Computed values

- Fe3CoNi2 (C2/m): GGA-PBE V/N 11.3 Å^3/atom